First-principles data

Sr$_2$GeSe$_4$ (Ama2), point defect $\mathrm{Cl_{Se}}$ (3-fold site), 1 out of 16 by PBEsol → total magnetic moment per cell 1 μ_B, largest local spin magnetic moment μ$_{spin}$ 0.216 μ_B
cubic pyrochlore calcium pyrotantalate, point defect $\mathrm{C_{O}}$ (next to 4 Ca), 1 out of 28 by PBEsol → total magnetic moment per cell 2 μ_B
Ba$_6$Ni$_5$O$_{15}$ (R32), point defect $\mathrm{Au_{Ni}}$ (site 2 of 3), 1 out of 5 by AM05 → total magnetic moment per cell 3.052 μ_B, largest local spin magnetic moment μ$_{spin}$ 1.474 μ_B
Ag$_2$GeTe$_3$ (Cc), point defect $\mathrm{Nb_{Ge}}$, 1 out of 6 by PBEsol (remark: doubtful) → total magnetic moment per cell 0.475 μ_B, largest local spin magnetic moment μ$_{spin}$ 0.180 μ_B